## HfZrO4 (Pc), La on Zr's site next to W on Hf's site, polar orthorhombic phase, Hf and Zr in alternate (001) planes, charge -3, spin 1, about C1 symmetry, nucleus: O with 2 Zr at 2.14 to 2.22 Å, 1 W at 2.21 Å and 1 Hf at 2.24 Å, 2.21 Å from the atom with the most spin
r2SCAN on HSE06 geometries results
remark: in a test radical the isotropic part was over 25% off the all-electron value
¹⁷O isotropic hyperfine coupling constant: -7.25 MHz
A$_{dip}$(¹⁷O) (A∥ = A$_{iso}$ + 2A_dip): 1.90 MHz

## baddeleyite (ZrO$_2$), Ir-for-Zr substitution ($\mathrm{Ir_{Zr}}$), charge +2, spin 3/2, about C1 symmetry, nucleus: O with 1 Ir at 1.98 Å and 3 Zr at 2.23 to 2.42 Å, 1.98 Å from the atom with the most spin
PBEsol on HSE06 geometries results
¹⁷O isotropic hyperfine coupling constant: -2.44 MHz
A$_{dip}$(¹⁷O) (A∥ = A$_{iso}$ + 2A_dip): 4.12 MHz
oxygen-17 quadrupole coupling constant (QCC): -4.18 MHz
net spin within the atom's Voronoi cell: 0.149 electrons

## corundum (Al$_2$O$_3$), Li-for-Al substitution ($\mathrm{Li_{Al}}$), charge -1, spin 1/2, about C1 symmetry, nucleus: O with 3 Al at 1.80 to 1.86 Å and 1 Li at 2.23 Å, 2.69 Å from the atom with the most spin
r2SCAN on HSE06 geometries results
remark: in a test radical the isotropic part was over 25% off the all-electron value
¹⁷O isotropic hyperfine coupling constant: -4.81 MHz
A$_{dip}$(¹⁷O) (A∥ = A$_{iso}$ + 2A_dip): -5.85 MHz

## monoclinic HfO$_2$, Ta–Sc defect pair ($\mathrm{Ta_{Hf}}$–$\mathrm{Sc_{Hf}}$), charge +1, spin 1/2, about C1 symmetry, nucleus: O with 3 Hf at 2.04 to 2.18 Å, 2.72 Å from the atom with the most spin
PBEsol on HSE06 geometries results
¹⁷O isotropic hyperfine coupling constant: -6.27 MHz
A$_{dip}$(¹⁷O) (A∥ = A$_{iso}$ + 2A_dip): -11.9 MHz
net spin within the atom's Voronoi cell: 0.076 electrons